* pristine (100) surface of TiN, H2O adsorbed on a full inhibitor layer of ethanol (bound by EtOH → C2H5O* + ½ H2; 6.7 per nm²), 1.78 nm² of surface per supercell: r²SCAN+rVV10 (remark: the reference surface relaxed to a lower form) closest O···Ti contact, O of the molecule to Ti of the surface 2.13 angstrom, closest H···O contact, H of the molecule to O of the surface 1.66 angstrom, maximum O-H bond elongation upon adsorption 5 %, total Bader charge of the adsorbed molecule 0.00 e